free-standing ($\bar{1}$11) slab of monoclinic (P21/c) Hf$_{0.5}$Zr$_{0.5}$O$_{2}$ with 5 cation layers, cations ordered in alternating Hf and Zr planes, 6 H$_{2}$O per surface, in-plane cell area 44 Å² | r²SCAN+rVV10 (remark: the same calculation in HSE06 missed its lab check; some molecules are loosely bound and turn easily; sensitive to the arrangement of H; the k-mesh can miss a band edge) | bulk-referenced IP of the surface with the higher vacuum energy 5.61 eV | bulk-referenced IP of the surface with the lower vacuum energy 5.56 eV
free-standing (111) slab of polar orthorhombic (Pca21) HfO$_{2}$ with 5 cation layers, polar axis c, in-plane lattice relaxed, with areas as cut, with 1 × (OH⁻ added on the positive face and H⁺ added on the negative face) per 45 Å² cell | one-shot HSE06 on r²SCAN+rVV10 orbitals and geometries (remark: this method missed its lab check; sensitive to the arrangement of H; the k-mesh can miss a band edge) | depth of the bulk valence band maximum below the vacuum level of the positive polar face 7.38 eV | ionization energy from the bulk VBM at the negative polar surface 7.34 eV